First-principles data

the gas-phase protolysis Ta((CH3)3CN)(N(CH3)2)3 + (CH3)3CNH2 → Ta((CH3)3CNH)((CH3)3CN)(N(CH3)2)2 + HN(CH3)2 | ωB97M-V//ωB97X-D3(BJ) (remark: this method missed its lab check on activation energies) | enthalpy of activation at 298 K (singlet pathway, from separated reactants) 9.8 kJ/mol
gas-phase proton-transfer reaction SiHCl2OCH3 + CH3OH → SiCl2(OCH3)2 + H2 | PW6B95-D3(BJ)//ωB97X-D3(BJ) (remark: the same calculation in ωB97M-V missed its lab check on activation energies) | enthalpy of activation at 298 K (singlet pathway, from separated reactants) 113.1 kJ/mol
NbF5 + BBr3 → NbBrF4 + BBr2F (gas-phase ligand exchange) | r2SCAN-D4//ωB97X-D3(BJ) (remark: not checked against measurements) | enthalpy of activation at 298 K (singlet pathway, from separated reactants) -0.6 kJ/mol
gas-phase proton-transfer reaction TaH2F3 + H2 → TaH3F2 + HF | PW6B95-D3(BJ)//ωB97X-D3(BJ) (remark: the same calculation in ωB97M-V missed its lab check on activation energies; the saddle lies below the separated products) | enthalpy of activation at 298 K (singlet pathway, from separated reactants) 140.4 kJ/mol
the gas-phase protolysis Ti(CH3)2Cp2 + HCl → Ti(CH3)Cp2Cl + CH4 | PBE0-D3(BJ)//ωB97X-D3(BJ) (remark: the same calculation in ωB97M-V missed its lab check on activation energies) | enthalpy of activation at 298 K (singlet pathway, from separated reactants) -3.8 kJ/mol
the gas-phase protolysis Ta(CH3)3Cl2 + CH3CH2OH → Ta(CH3CH2O)(CH3)3Cl + HCl | r2SCAN-D4//ωB97X-D3(BJ) (remark: the same calculation in ωB97M-V missed its lab check on activation energies) | enthalpy of activation at 298 K (singlet pathway, from separated reactants) 3.8 kJ/mol
gas-phase protolysis WH(CH3O)Cp2 + CH3OH → W(CH3O)2Cp2 + H2 | PBE0-D3(BJ)//ωB97X-D3(BJ) (remark: the same calculation in ωB97M-V missed its lab check on activation energies) | enthalpy of activation at 298 K (singlet pathway, from separated reactants) 201.5 kJ/mol
the gas-phase oxidative addition Pt(CH3)2(CO)2 + HI → PtH(CH3)2I(CO)2 | PW6B95-D3(BJ)//ωB97X-D3(BJ) (remark: the same calculation in ωB97M-V missed its lab check on activation energies) | enthalpy of activation at 298 K (singlet pathway, from separated reactants) 74.8 kJ/mol
gas-phase ligand-exchange reaction Rh(hfac)(CO)2 + Al(CH3)2Cl → RhCl(CO)2 + Al(hfac)(CH3)2, hfac: hexafluoroacetylacetonate | r2SCAN-D4//ωB97X-D3(BJ) (remark: not checked against measurements; the saddle lies below the separated products) | enthalpy of activation at 298 K (singlet pathway, from separated reactants) -48.1 kJ/mol
gas-phase abstraction Pt(CH3)2(cod) + Br → Pt(cyclo[CH2CH2CHCHCH2CHCHCH])(CH3)2 + HBr, cod: 1,5-cyclooctadiene | r2SCAN-D4//ωB97X-D3(BJ) (remark: the same calculation in ωB97M-V missed its lab check on activation energies; the saddle lies below the separated products) | activation enthalpy ΔH‡ at 298 K for the doublet pathway from isolated reactants -42.8 kJ/mol
gas-phase abstraction SiH(N(CH3)2)3 + H → SiH(N(CH2)(CH3))(N(CH3)2)2 + H2 | PBE0-D3(BJ)//ωB97X-D3(BJ) (remark: the same calculation in ωB97M-V missed its lab check on activation energies) | activation enthalpy ΔH‡ at 298 K for the doublet pathway from isolated reactants -4.3 kJ/mol
abstraction ScCl3(g) + GeH3(g) → ScCl2(g) + GeH3Cl(g) | ωB97M-V//ωB97X-D3(BJ) (remark: this method missed its lab check on activation energies; the saddle lies below the separated products) | activation enthalpy ΔH‡ at 298 K for the doublet pathway from isolated reactants 5.6 kJ/mol
InF3 + SiH(CH3)3 → InHF2 + SiF(CH3)3 (gas-phase ligand exchange) | PBE0-D3(BJ)//ωB97X-D3(BJ) (remark: not checked against measurements) | enthalpy of activation at 298 K (singlet pathway, from separated reactants) -31.0 kJ/mol
gas-phase proton-transfer reaction Mo(NH2)Cl4 + NH3 → Mo(NH2)2Cl3 + HCl | r2SCAN-D4//ωB97X-D3(BJ) (remark: the same calculation in ωB97M-V missed its lab check on activation energies; the saddle lies below the separated products) | activation enthalpy ΔH‡ at 298 K for the doublet pathway from isolated reactants 21.3 kJ/mol
the gas-phase protolysis WO2Cl2 + CH3C(O)OH → WO2(CH3C(O)O)Cl + HCl | r2SCAN-D4//ωB97X-D3(BJ) (remark: the same calculation in ωB97M-V missed its lab check on activation energies; a lower saddle may exist) | enthalpy of activation at 298 K (singlet pathway, from separated reactants) 17.9 kJ/mol
gas-phase proton-transfer reaction Nb(CH3O)F4 + CH3OH → Nb(CH3O)2F3 + HF | CCSD(T)//ωB97X-D3(BJ) (remark: the same calculation in ωB97M-V missed its lab check on activation energies; the saddle lies below the separated products; its basis overbinds saddles with such heavy atoms, so the barrier is probably too low) | enthalpy of activation at 298 K (singlet pathway, from separated reactants) -12.0 kJ/mol
gas-phase formation of SiHI2SiCl3 and H2 from SiH2I2 and SiHCl3 by silylation | PW6B95-D3(BJ)//ωB97X-D3(BJ) (remark: not checked against measurements) | enthalpy of activation at 298 K (singlet pathway, from separated reactants) 256.3 kJ/mol
gas-phase proton-transfer reaction Mo(NH2)F5 + NH3 → Mo(NH2)2F4 + HF | PBE0-D3(BJ)//ωB97X-D3(BJ) (remark: the same calculation in ωB97M-V missed its lab check on activation energies) | enthalpy of activation at 298 K (singlet pathway, from separated reactants) 34.0 kJ/mol
gas-phase oxygen transfer MoCp(CO)(NO) + N2O → MoOCp(CO)(NO) + N2 | ωB97M-V//ωB97X-D3(BJ) (ωB97X-V for some structures) (remark: this method missed its lab check on activation energies; a far lower saddle may exist) | enthalpy of activation at 298 K (singlet pathway, from separated reactants) -4.3 kJ/mol
the gas-phase oxidative addition Pt(CH2CHCH2)2 + SiH4 → PtH(CH2CHCH2)2(SiH3) | PBE0-D3(BJ)//ωB97X-D3(BJ) (remark: the same calculation in ωB97M-V missed its lab check on activation energies) | enthalpy of activation at 298 K (singlet pathway, from separated reactants) 26.4 kJ/mol
the gas-phase protolysis WOCl2I2 + HI → WOClI3 + HCl | r2SCAN-D4//ωB97X-D3(BJ) (remark: the same calculation in ωB97M-V missed its lab check on activation energies) | enthalpy of activation at 298 K (singlet pathway, from separated reactants) 42.3 kJ/mol
gas-phase protolysis MoH2Cp2 + CH3CH(CH3)OH → MoH(CH3CH(CH3)O)Cp2 + H2 | ωB97M-V//ωB97X-D3(BJ) (remark: this method missed its lab check on activation energies) | enthalpy of activation at 298 K (singlet pathway, from separated reactants) 230.1 kJ/mol
gas-phase abstraction Ti(CH3)2Cp2 + O → Ti(CH2)(CH3)Cp2 + OH | r2SCAN-D4//ωB97X-D3(BJ) (remark: the same calculation in ωB97M-V missed its lab check on activation energies) | enthalpic barrier at 298 K from infinitely separated reactants along the triplet reaction path -47.7 kJ/mol
gas-phase protonolysis Rh(Me-amd)(CO)2 + PH3 → Rh(PH2)(CO)2 + HMe-amd, HMe-amd: N,N'-dimethylacetamidine, Me-amd: N,N'-dimethylacetamidinate | PW6B95-D3(BJ)//ωB97X-D3(BJ) (remark: the same calculation in ωB97M-V missed its lab check on activation energies; the saddle lies below the separated products) | enthalpy of activation at 298 K (singlet pathway, from separated reactants) 33.8 kJ/mol